At the GGA-PBEsol level, UCu5 (F-43m, no. 216) shows a softest optical mode frequency at q = 0 (negative if unstable) of 98.24 1/cm.

At the PBEsol+DMFT level, CoNiPd4 (Amm2) (on the lattice of IrNiPd4) shows a long-time d-shell moment in the paramagnet (maximum over sites) of 1.928 μ_B and a maximum equal-time d-shell moment of 2.031 μ_B.

According to SevenNet-l3i5 (machine-learned potential), K2Ti4O9 (C2/m, no. 12) has a volume per atom of 13.8 Å^3/atom.

At the HSE level, Nb2MoGe2 (P4/mbm, no. 127) shows a bulk modulus of 208 GPa.

According to BEEF-vdW, TaCo3 (R-3m) has a DOS near E_F (about ±0.4 eV) of 1.157 states/eV per atom.

According to r²SCAN, FeCo3Pt (P2_1/m, no. 11) (at 8 GPa) has a longest Co–neighbour distance in the first coordination sphere of 2.806 Å and a volume change of -3.491 %.

According to r²SCAN, Be2BO3H (R-3c, no. 167) (under biaxial strain of +3% in the (0001) plane) (remark: doubtful: two programs disagree under PBEsol) has a strain energy E_s of 20.67 meV atom⁻¹.

At the DFT-LDA level, Hf2TiV2Se10 (P-3m1, no. 164) shows a stiffness matrix element C13 of 20.48 GPa, a stiffness matrix element C33 of 65.08 GPa, a stiffness matrix element C44 of 23.37 GPa, a max. atomic spin moment m_s of 0.809 μ_B, a magnetocrystalline anisotropy K per atom (K > 0 for an easy axis) of -0.011 meV atom⁻¹ and a magneto-crystalline anisotropy energy (MAE) per volume (positive values favour an easy axis) of -0.086 MJ/m³.

According to HSE, Fe3N8 (R-3m, no. 166) (120° spin configuration) has a max. atomic spin moment m_s of 0.970 μ_B and a relative energy ΔE (FM start = 0) of 51.62 meV per Fe atom.

According to rev-vdW-DF2, Ta4SeS11 (Pm, no. 6) (under biaxial strain of +1% in the (010) plane) has a volume per atom of 19.2 Å^3/atom.

According to HSE, UReB3 (P63/mmc) (+2.4% uniaxial strain along [11-20], other dimensions held) has a computed band gap of 0.00 eV.

According to rVV10, C4H10Se (P2_1, no. 4) (at 3 GPa) (remark: without LO-TO splitting) has a highest phonon wavenumber at q = 0 (without LO–TO splitting) of 3079 1/cm.